Computed values

Task: estimate the ωB97X-D3(BJ) result for an intermediate of the gas-phase silylation Ir(hfac)(CO)2 + SiH4 → Ir(SiH3)(CO)2 + Hhfac (singlet, whose only reacting bonds are the old Ir-O and the new Ir-Si; Hhfac: hexafluoroacetylacetone (enol), hfac: hexafluoroacetylacetonate).
Answer: Ir-O distance (bond that the reaction breaks) 2.08 Å, Ir-O Mayer bond order (bond that the reaction breaks) 0.65, H-Si distance (bond that the reaction breaks) 2.65 Å, H-Si Mayer bond order (bond that the reaction breaks) 0.07, Ir-Si distance (bond that the reaction forms) 2.36 Å and Ir-Si Mayer bond order (bond that the reaction forms) 0.94